Computed values

Calculations on orthorhombic Ga2CoSr (space group #63) with r2SCAN yield a mean atomic spin moment of cobalt including its induced spin density of 1.3 μB. Calculations on hexagonal Co3Ca2O8 (space group #186) with r²SCAN+U yield a mean atomic spin moment of cobalt including its induced spin density of 1 μB. Calculations on trigonal OsTiLaO6 (space group #149) with r2SCAN yield a mean atomic spin moment of osmium including its induced spin density of 3 μB. With r²SCAN+U+rVV10, we obtain for monoclinic Fe2HgBr8 (space group #12) a mean atomic spin moment of iron including its induced spin density of 5 μB. Calculations on tetragonal CoYP (space group #109) with r2SCAN yield a mean atomic spin moment of cobalt including its induced spin density of 0.63 μB. Calculations on triclinic V2Tl5Cl12 (space group #2) with r²SCAN+U+rVV10 yield a mean atomic spin moment of vanadium including its induced spin density of 1.5 μB. With r2SCAN, we obtain for tetragonal CoMg2LaCa (space group #123) (remark: With all its spins parallel, the crystal lies 18 meV per spin above this order in r2SCAN, which is far less than in the model. So its spins don't follow the model, and none of these values can be relied on) a mean atomic spin moment of cobalt including its induced spin density of 0.47 μB. Calculations on cubic Cr2HgS4 (space group #227) with r2SCAN yield a mean atomic spin moment of chromium including its induced spin density of 3 μB. Calculations on monoclinic VMn5O12 (space group #12) with r²SCAN+U+rVV10 yield a mean atomic spin moment of vanadium including its induced spin density of 1 μB. With r²SCAN+U, we obtain for CoReF6 (space group R-3) a mean atomic spin moment of cobalt including its induced spin density of 3 μB and a mean atomic spin moment of rhenium including its induced spin density of 3 μB. With r2SCAN, we obtain for rhombohedral GdCsO2 (space group #166) a mean atomic spin moment of gadolinium including its induced spin density of 7 μB. Calculations on monoclinic BaCoSe2O6 (space group #15) with r²SCAN+U yield a mean atomic spin moment of cobalt including its induced spin density of 3 μB. Calculations on tetragonal MnMo8 (space group #139) with r2SCAN yield a mean atomic spin moment of manganese including its induced spin density of 2.88 μB. With r²SCAN+U, we obtain for tetragonal GaMnCuO4 (space group #91) a mean atomic spin moment of manganese including its induced spin density of 3 μB. With r²SCAN+U, we obtain for rhombohedral ScFeF6 (space group #148) a mean atomic spin moment of iron including its induced spin density of 5 μB. With r2SCAN, we obtain for monoclinic IrCa2Na2O6 (space group #12) a mean atomic spin moment of iridium including its induced spin density of 3 μB.